Computed values

When tungsten(IV) sulfide (WS2) in P63/mmc (+2.4% biaxial strain in the (0001) plane, other dimensions held) is calculated with GW (G₀W₀@PBE), the calculated band gap is 1.26 eV. Experimentally, unstrained WS2 (P63/mmc) has a band gap of 1.4 eV (indirect, bulk). We ran PBE on GaVCGe in P3m1 and found that its lattice constant a is 3.285 Å, its lattice constant c is 13.82 Å, its density is 5.279 g/cm³ and its mean distance to the nearest neighbour is 2.169 Å. We ran PBEsol on GaAlO3 in R3 (+3% biaxial strain in the (0001) plane) and found that its strain normal to the (0001) plane is -1.732 %. When CuPt-ordered GaAs0.5Sb0.5 in R3m (at 6 GPa) is calculated with PBEsol, the density of states within about 0.2 eV of the Fermi level is 0.017 states/eV per atom.